Calculated properties

[RPBE//r2SCAN+rVV10] α-cristobalite SiO₂(101) surface with 4.9 single silanol groups/nm², reaction O-H* + SnEt4 → O-SnEt3* + C2H6 (first ligand exchange), A_cell = 1.63 nm² (remark: not checked against measurements): binding energy of the reactant to the surface (negative if bound) = 0.52 eV, ΔE_rxn (separated reactants → separated products) = -0.73 eV, ΔE from infinitely separated reactants to infinitely separated products for the best of the sites tested = -0.70 eV, energy of the adsorbed products relative to the separated reactants, prior to desorption = -0.59 eV, desorption energy of the gas-phase product = -0.14 eV
[rev-vdW-DF2//r2SCAN+rVV10] hydroxylated bixbyite In₂O₃(111) (3.4 bridging OH per nm²) with adsorbed N₂, molecular adsorbate, areal density 0.56 nm⁻² (remark: not checked against measurements): E_ads (negative for stable adsorption) = -0.14 eV
[PBE0-D3(BJ)//ωB97X-D3(BJ)] gas-phase adduct of MoBr₄ with N₂H₄ preceding protonolysis to Mo(NH₂NH)Br₃ and HBr, on the triplet surface (remark: not checked against measurements): 298 K enthalpy referenced to the isolated reactants = -113.2 kJ mol⁻¹
[r2SCAN meta-GGA] m-hafnium dioxide, Si replacing Hf next to In replacing Hf (Si_Hf–In_Hf), energetically preferred configuration in each charge state (remark: not checked against measurements): charge-state -1 relaxation volume, Fermi level pinned to the valence band edge = 4.9 Å^3, ΔV_rel (q = -1, EF = EC) = 4.1 Å^3, rate of change of the formation energy with equibiaxial tensile strain in (001), charge -1, Fermi level at the top of the valence band = 15 meV/%, strain sensitivity of the charged-state formation energy at the VBM, q = -1, uniaxial tensile stress along [100], signed per unit tensile strain = -109 meV/%
[r2SCAN + T-matrix and Boltzmann transport] IGZO (R3m), Re replacing In (Re_In), ordered structure, charge state +1, 3 unpaired electrons, phonon-carrier scattering neglected, defect concentration 1×10²⁰ cm⁻³, T = 300 K, RTA (remark: this method missed its lab check on dopants that give free carriers; the defect's scattering is probably a little low; leaves out scattering by the defect's spin or reorientation; the real, disordered material conducts heat much less well): frequency below which phonons carry 50% of the heat = 1.7 THz, mean free path below which phonons carry 50% of the heat = 170 nm
[DD-r2SCAN] beta-trisilicon tetranitride (P6₃/m), Ti replacing Si next to C replacing Si (Ti_Si–C_Si), total magnetic moment 0 μB for q = 0 and 1 μB for q = -1, metastable configuration at q = 0 (remark: such values missed their lab check): spectral width of the emission at T = 0 K (e⁻ capture, initial q = 0) = 0.60 eV, emission FWHM at 0 K for hole capture in charge state -1 = 0.58 eV
[HISS] a regular Si-O bond near the interface of amorphous La2O3 on amorphous SiO2, 2.7 Å into the amorphous SiO2 from interface 1, total charge 0, reaction: among the atoms of Si-O + HF, a step that breaks La-F, La-O, La-O, La-O, La-F, O-Si and O-H and forms La-O, La-O, La-O, La-O, La-H, O-H and Si-F (remark: one path at one site in one model; may include a change elsewhere in the stack; not checked against measurements): reaction energy, ΔE = 0.51 eV
[HSE06 ΔSCF on r2SCAN+rVV10 geometries] ZnO(10-10) (wurtzite, clean surface), surface Zn atom (bonded to 3 O, and to F of the adsorbate; level with the adsorbate-free surface's top heavy atom) beside reacted ClF3 (split into ClF2 (on O and Zn) and F (on Zn)), adsorbed at a surface density of 0.75 × 10¹⁴ per cm² (remark: its lab check passed, but had no case like this; other products may be lower): XPS chemical shift of Zn 2p3/2 from the substrate component = 0.18 eV
[r2SCAN molecular dynamics] (100) germanium substrate, originally bare with buckled dimers in a p(2×2) pattern, that has taken up 4.7 × 10¹⁴ HF/cm², recoil ejection of H from the surface, H bonded to 1 surface Ge atom and 0.16 Å lower than the highest atom, initial velocity along the outward normal, 1.28 nm² supercell, T = 0 K (remark: not checked against measurements): estimated outward kinetic energy Ek retained by the hydrogen atom after ejection by a recoil of 3.387 eV = 0.08 eV, estimated outward kinetic energy Ek retained by the hydrogen atom after ejection by a recoil of 4.893 eV = 1.60 eV
[r2SCAN meta-GGA] amorphous In-Ga-Zn-O (In:Ga:Zn = 3:1:1), In atom (bonded to 6 O; 3.45 Å from the defect) at an O vacancy (charge +2; the missing O was bonded to 3 In and 1 Zn; nearest metals In at 2.2 Å, In at 2.4 Å, Zn at 2.7 Å, In at 2.7 Å and Zn at 2.9 Å) (remark: not checked against measurements; a learned potential made the glass; without the cell's charged background, about 0.2 eV higher per unit of positive charge; with the core hole its sign may differ): initial-state In 1s binding energy relative to the average for indium in the defect-free film = -0.10 eV, In 1s binding energy shift without final-state effects, relative to the same atom in the absence of the defect = 0.12 eV
[ωB97M-V//r2SCAN+rVV10] hexacoordinate site on the (01-12) face of GaF₃, reaction Ga* + 3 F* + SiBr4(g) → Ga vacancy + GaF2Br(g) + SiFBr3(g) at a top Ga atom (originally bonded to 6 F), 2.01 nm² slab cell (remark: r2SCAN+rVV10 missed its lab check on which materials etch): overall reaction energy per removed atom = 3.28 eV
[r2SCAN+rVV10//rev-vdW-DF2] Ti(CH3)2Cp2 adsorbed on N/Ti-terminated TiN(100) (remark: the same calculation in rev-vdW-DF2 missed its lab check): adsorption energy (negative values indicate binding) = -1.08 eV, reaction energy of formation from solid titanium, gaseous CH₄ and gaseous H₂ = 11.66 eV
[HSE06 hybrid DFT] monoclinic zirconium oxide (P2₁/c), Se replacing O (Se_O), on O bonded to 3 Zr at 2.09 Å on average, magnetization 0 μB per cell at charge 0 and 1 μB per cell at charge -1 (remark: the host also self-traps holes; such energies were too low in their lab check): vertical luminescence energy for valence-band hole capture, initial defect charge -1 = 4.22 eV
[r2SCAN meta-GGA] ferroelectric lithium metatantalate, Sr replacing Ta (Sr_Ta): no. of unpaired electrons for defect charge -2 = 1, no. of unpaired electrons for defect charge -3 = 0.0
[B3LYP-D4/C-PCM] fourth transition state in the aqueous cleavage of the Si-O bond of SiF₃-OSiH₃ (a cluster model of SiO₂) by HF, 6 further explicit waters, etchant at 1 mol/L, associative path; at this point: Si-O breaks and H transfer: Si–O(leaving group) distance = 2.852 Å, modulus of the imaginary frequency ωi = 67 cm^-1
[HSE06 hybrid DFT] m-phase (P21/c) HfO₂ containing 12.5 at.% La on a cation basis and compensating V_O on 3.12% of the O sites, with La successively filling adjacent cation planes parallel to (001) of the polar phase, Hf₂₈La₄O₆₂ supercell, zero stress (remark: not checked against measurements): shortest cell edge in the pseudocubic setting = 5.178 Å, intermediate pseudo-cubic cell parameter = 5.233 Å, longest pseudocubic lattice parameter = 5.366 Å
[harmonic transition-state theory on r2SCAN+rVV10//rev-vdW-DF2] the reaction Al(CH3CH(CH2)CH3)(CH3O)* → Al(CH3O)* + CH3CH(CH2)CH3* on Al-terminated D023-ZrAl3(110) (remark: the same calculation in rev-vdW-DF2 missed its lab check on barriers): log10 of the forward rate constant in s⁻¹ at 200 °C = 3.3, log10 of the forward rate constant in s⁻¹ at 300 °C = 5.0, log10 of the forward rate constant in s⁻¹ at 400 °C = 6.2, log10 of the reverse rate constant in s⁻¹ at 300 °C, per site at unit coverages = 11.5
[RPBE ΔSCF on r2SCAN+rVV10 geometries] pristine Au(111), surface Au atom (bonded to 9 Au, and to Cl of the adsorbate; level with the adsorbate-free surface's top heavy atom; one of 5 alike) beside the adsorbed product of the step MoCl5 → MoCl4* + Cl*, adsorbed at a surface density of 0.86 × 10¹⁴ per cm² (remark: its lab check passed, but had no case like this; the real surface's full reconstruction is left out; the product may have lower forms): binding energy of the Au 4f7/2 photoemission line (zero at the Fermi level, calibrated using one measured line) = 83.59 eV, XPS chemical shift of Au 4f7/2 from the substrate component = -0.36 eV
[r2SCAN+rVV10] bare Mo(110) surface, band of the symmetric Mo-O stretch of O bonded to C and two Mo (mixed with the symmetric Mo-C stretch of C bonded to three Mo, O and W; one mode per cell) at the reacting site after the step W(CO)6 → W(CO)5* + CO*, 1.1 nm² per periodic cell (remark: not checked against measurements; the product may have lower forms): IR intensity per cell with the field normal to the surface = 0.1 km/mol
[r2SCAN ΔSCF on HSE06+D3(BJ) geometries] a-SiO₂ on monolayer MoS₂, O atom (bonded to 3 Si at 1.76 to 1.80 Å; 4.4 Å from the defect's centre; 5.5 Å into the amorphous SiO2 from the interface) at an O vacancy (charge +2; 1.8 Å into the amorphous SiO2 from the interface) in a stack (remark: atoms' shifts narrowly missed their lab check; one small model of the interface; includes a wider rearrangement of the stack): oxygen 1s binding energy minus its average over the interior of the amorphous SiO₂ lacking the defect = 3.42 eV
[HISS] interstitial hydrogen near the interface between amorphous HfO₂ and the underlying amorphous In₂O₃, 0.6 Å inside a-In₂O₃ from interface 1, coordinated by 1 O (q = +1) or by 2 Hf and 1 In (q = -1) (remark: one site in one model; one charge is only metastable; its depth differs with its charge; the same calculation in HSE06 missed its lab check): ε(+1/0) − E_VBM, a-In₂O₃ = 6.15 eV, ε(+1/-1) − E_VBM, a-In₂O₃ = 3.73 eV
[HSE06 hybrid DFT] cubic diamond (carbon), substitutional O impurity next to a substitutional Be impurity (O_C–Be_C), energetically preferred configuration in each charge state: lowest principal value of the force dipole tensor at defect charge q = 0 (positive when it dilates the crystal) = 7.5 eV, middle principal value of the elastic dipole tensor Pij at q = 0 (positive = expands the crystal) = 13.8 eV, largest eigenvalue of the defect force-dipole tensor at charge 0 (positive when the defect expands the lattice) = 13.8 eV
[r2SCAN on HSE06 geometries] tetragonal germanium oxide, Mo replacing Ge (Mo_Ge), charge +1, spin 1/2, about D2h symmetry, nucleus: O with 3 Ge at 1.87 to 1.91 Å, 4.42 Å from the atom with the most spin, mean of 8 alike (remark: in a test radical the isotropic part was over 25% off the all-electron value): a_iso(¹⁷O) = -1.04 MHz, ¹⁷O dipolar hyperfine coupling T (A∥ = a_iso + 2T) = -0.43 MHz
[TASK on r2SCAN geometries] Pmc2₁ MgZnO₂ with an Si-for-Mg substitution level of 3.12% (6.6×10²⁰ cm⁻³), ordered-alloy model without spin-orbit coupling, periodic arrangement of neutral dopant atoms, undoped bulk r2SCAN cell dimensions (remark: not checked against measurements): Fermi velocity relative to that of the undoped band, corrected for supercell zone folding = 1.01, band-unfolding weight on the Fermi surface = 92 %, Si character of the band at the Fermi surface = 0.5 %, fraction of the band on the replaced host atom prior to doping, at the Fermi surface = 0.2 %